Calculated properties

Co (P6₃/mmc, hexagonal), step edge parallel to [12̄10] (vicinal tilt toward (101̄0)) between (101̄1) terraces, average over 8-fold coordinated Co atoms (cutoff 2.92 Å) on the unreconstructed (202̄1) vicinal surface, monolayer-high steps, 8.0 Å wide terraces with closely spaced top two planes, PBEsol minimum-energy edge termination with 8-fold coordinated Co as its least coordinated atom / GGA-PBEsol / z − z_bulk (z along the outward normal of the vicinal surface) -0.08 angstrom / average change from bulk in the lengths of bonds to neighboring atoms -1.1 % / centre of gravity of the occupied d states referenced to the Fermi energy -2.02 eV / local magnetic moment 1.75 μB